DFT results

With r2SCAN+rVV10, we obtain for the etch step (*Si)2(*SiH)SiF + HF(g) → (*Si)(*SiH)SiF2 + *SiH (HF breaking the Si-Si back bond; doped with P; P in place of a subsurface Si, two bonds from the site) on silicon (100) surface in the 2×1 reconstruction with one hydrogen atom at each end of every dimer (supercell cross-section 1.18 nm²) (remark: a state is metallic, and so sensitive to the k-mesh) a μ⊥(TS) − μ⊥(initial surface) per cell, positive toward the vacuum of -0.10 e Å, a transition-state Hirshfeld charge of the reacting fluorine atom of -0.18 e and a transition-state Hirshfeld charge of the reacting hydrogen atom of 0.02 e. Calculations on the etch step (*Ge)2(*GeF)GeF + H2O(g) → (*Ge)2GeF(OH) + *GeHF (H2O breaking the Ge-Ge dimer bond) on germanium (100) surface in the 2×1 reconstruction with one fluorine atom at each end of every dimer (supercell cross-section 1.28 nm²) with r2SCAN+rVV10 yield a change in outward dipole moment per cell from the initial surface to the adsorbed products of 0.46 e Å.